Calculated properties

Cs7LiSi8 in Pa-3 was studied in r2SCAN, where its density equals 3.19 g/cm³, its energy above competing phases equals -10 meV/atom and its cohesive energy equals 2.92 eV/atom.
Mo(N3)2 in P-3m1, #164 was studied in PBEsol, where its density equals 3.58 g/cm³, its energy above competing phases equals 693 meV/atom and its states at Fermi level equals 0.35 per eV per atom.
B1 ScAs was studied in r2SCAN, where its density equals 4.85 g/cm³, its energy above competing phases equals -408 meV/atom, its cohesive energy equals 5.03 eV/atom and its states at Fermi level equals 0.11 per eV per atom. Experimentally, it has a cohesive energy of 945 kJ/mol (heats of formation).
Cu2MnTiO6 in P1 was studied in r²SCAN+U, where its density equals 4.57 g/cm³ and its energy above competing phases equals 87 meV/atom.